DFT results

Formula	Symmetry	System	Method	Remark	Result
In-Ga-O in the amorphous phase (In:Ga at. ratio 1:1)	-	O atom (bonded to 3 In and 1 Ga; 2.70 Å from the defect) at an O vacancy (charge 0; the missing O was bonded to 3 In and 1 Ga; nearest metals Ga at 1.7 Å, In at 2.0 Å, In at 2.5 Å, In at 2.7 Å and In at 3.2 Å)	HSE06 on r2SCAN geometries	such values missed their lab check; a learned potential made the glass; it may ionize in a larger cell; the sign means little, as η is near 1	quadrupole coupling C_Q of ¹⁷O 2.09 MHz
silanol-terminated SiO2(101) in the α-cristobalite structure, α_OH = 4.9 OH/nm² (single silanols only)	-	reaction O-WF5* + H2O → O-WF4(OH)* + HF (co-reactant's ligand exchange; following O-H* + WF6 → O-WF5* + HF; the grafted W is bonded to one O of the surface), cell cross-section 1.63 nm² parallel to the surface	transition-state theory on rev-vdW-DF2//r2SCAN+rVV10	r2SCAN+rVV10 missed its lab check on barriers	log10 of the rate constant of crossing the barrier in s⁻¹ (from the adsorbed state, 300 °C) 3.9; log10 of the rate constant of crossing the barrier in s⁻¹ (from the adsorbed state, 400 °C) 4.9
dissociation of adsorbed Si2H6 into 2 adsorbed SiH3 on the Si-terminated TaSi2(10-12) surface	-	-	harmonic transition-state theory on RPBE//rev-vdW-DF2	an adsorbate has partly split; it probably has a faster way to split; no saddle, as the path falls straight to the products	log10 of the forward rate constant in s⁻¹ (200 °C) 10.5; log10 of the forward rate constant in s⁻¹ (300 °C) 10.9; log10 of the forward rate constant in s⁻¹ (400 °C) 11.1
the gas-phase ligand exchange SiHCl3 + SiH2I2 → SiHCl2I + SiH2ClI	-	-	r2SCAN-D4//ωB97X-D3(BJ)	not checked against measurements	activation enthalpy at 298 K (from separated reactants, singlet path) 159.2 kJ/mol
CH3CCC(CH3)O adsorbed on Al-terminated RuAl(100)	-	-	detailed balance with unit sticking on RPBE//rev-vdW-DF2	the same calculation in rev-vdW-DF2 missed its lab check on binding energies	log10 of the desorption rate constant in s⁻¹ (200 °C) -0.6; log10 of the desorption rate constant in s⁻¹ (300 °C) 2.9; log10 of the desorption rate constant in s⁻¹ (400 °C) 5.2
monoclinic HfO2	P21/c	La on Hf's site next to a vacancy of O, charge +2, spin 1/2, on the O site with 3 Hf at a mean 2.08 Å, about C1 symmetry, nucleus: Hf with 7 O at 2.03 to 2.59 Å, 2.59 Å from the atom with the most spin	PBEsol on HSE06 geometries	the isotropic part lacks core polarization	isotropic ¹⁷⁷Hf hyperfine coupling a -3.91 MHz; axial ¹⁷⁷Hf hyperfine coupling b (A∥ = a + 2b) 0.16 MHz
bare WC(0001), ending in W	-	bis(ethylcyclopentadienyl)ruthenium adsorbed on a full inhibitor layer of aniline (bound by aniline → C6H6N* + ½ H2; 3.4 per nm²), 0.88 nm² cell, gas at 10 Pa	transition-state theory on r2SCAN+rVV10	not checked against measurements; crowded by its periodic images; with estimated vibrations	log10 of the equilibrium fractional coverage by the intact molecule, ignoring reactions (250 °C) -4.7
amorphous multicomponent oxide with In, Ga and Zn cations in a mole ratio of 4:1:1	-	O atom (bonded to 2 In and 1 Ga; 3.46 Å from the defect) at interstitial H (charge +1; as a hydroxyl; nearest metals Zn at 2.5 Å, In at 2.6 Å, Ga at 2.6 Å, In at 2.7 Å and In at 3.0 Å)	DFT (r2SCAN)	not checked against measurements; a learned potential made the glass; without the cell's charged background, about 0.2 eV higher per unit of positive charge; with the core hole its sign may differ	initial-state O 1s binding-energy shift (relative to its element's mean in the defect-free film) -0.49 eV; initial-state O 1s binding-energy shift (relative to the same atom without the defect) -0.08 eV